NiSn(BO₃)₂ (R3̄, no. 148) was studied in HSE06, where its maximum absolute site-projected moment within Ni spheres equals 1.75 μB.
Within HSE06, CaFeGaO₄ (Cmcm, no. 63) is found to have a maximum absolute site-projected moment within Fe spheres of 3.82 μB and a maximum absolute site-projected moment within O spheres of 0.15 μB.
Within HSE06, NaUSiO5 (C2/c) is found to have a maximum absolute site-projected moment within U spheres of 0.87 μB.
Within HSE06, Pb₂IrO₆ (Pnnm, no. 58) is found to have a maximum absolute site-projected moment within Ir spheres of 0.54 μB.
Within HSE06, Cu₂AsO₅ (Cmcm, no. 63) is found to have a maximum absolute site-projected moment within Cu spheres of 0.88 μB and a maximum absolute site-projected moment within O spheres of 0.21 μB.
Within HSE06, Ce₄NbO₁₀ (R3̄m, no. 166) is found to have a maximum absolute site-projected moment within Ce spheres of 0.49 μB.
In₃UBr₂Cl₆ (C2/m, no. 12) was studied in HSE06, where its maximum absolute site-projected moment within U spheres equals 2.68 μB.
Within HSE06, BaCe₂O₄ (Pnma, no. 62) is found to have a maximum absolute site-projected moment within Ce spheres of 0.93 μB.
Within HSE06, Cr₁₄MoO₂₄ (P1̄, no. 2) is found to have a maximum absolute site-projected moment within Cr spheres of 2.45 μB.
Within HSE06, SrGeVO₅ (C2/c, no. 15) is found to have a maximum absolute site-projected moment within V spheres of 0.79 μB.
MFM-300(V(IV)) (C₁₆H₆O₁₀V₂) was studied in HSE06, where its maximum absolute site-projected moment within V spheres equals 0.78 μB.
BiCu₃Ni₄O₁₂ (Im3̄, no. 204) was studied in HSE06, where its maximum absolute site-projected moment within Ni spheres equals 1.16 μB and its maximum absolute site-projected moment within Cu spheres equals 0.11 μB.
Tl₂MoOF₅ (I4mm, no. 107) was studied in HSE06, where its maximum absolute site-projected moment within Mo spheres equals 0.45 μB.
Within HSE06, Na₂CeCl₅ (Cmcm, no. 63) is found to have a maximum absolute site-projected moment within Ce spheres of 0.98 μB.
Pr₂NiO₄ (P4₂/ncm, no. 138) was studied in HSE06 (remark: 4f moments left out), where its maximum absolute site-projected moment within Ni spheres equals 1.63 μB.
CaNi₂O₄ (Cmcm, no. 63) was studied in HSE06, where its maximum absolute site-projected moment within Ni spheres equals 0.96 μB and its maximum absolute site-projected moment within O spheres equals 0.10 μB.
Mn₂VO₉ (P2₁, no. 4) was studied in HSE06, where its maximum absolute site-projected moment within Mn spheres equals 0.84 μB and its maximum absolute site-projected moment within O spheres equals 0.11 μB.
Within HSE06, BaNi₄O₈ (R3̄m, no. 166) is found to have a maximum absolute site-projected moment within Ni spheres of 1.70 μB.
Ca₂CrRuO₆ (C2/m, no. 12) was studied in HSE06, where its maximum absolute site-projected moment within Cr spheres equals 2.34 μB, its maximum absolute site-projected moment within Ru spheres equals 1.58 μB and its maximum absolute site-projected moment within O spheres equals 0.12 μB.
Within HSE06, NaScVBr₆ (P3̄1c, no. 163) is found to have a maximum absolute site-projected moment within V spheres of 2.58 μB.
Ba2ScAs2 (Ibam) was studied in HSE06, where its maximum absolute site-projected moment within Sc spheres equals 0.31 μB.
Within HSE06, CuNiF₄ (Cmmm, no. 65) is found to have a maximum absolute site-projected moment within Ni spheres of 1.75 μB and a maximum absolute site-projected moment within Cu spheres of 0.83 μB.
Within HSE06, NaFeTi3O8 (Cm) is found to have a maximum absolute site-projected moment within Fe spheres of 3.92 μB and a maximum absolute site-projected moment within O spheres of 0.12 μB.
LiMnH4P4O14 (P-1) was studied in HSE06, where its maximum absolute site-projected moment within Mn spheres equals 3.31 μB.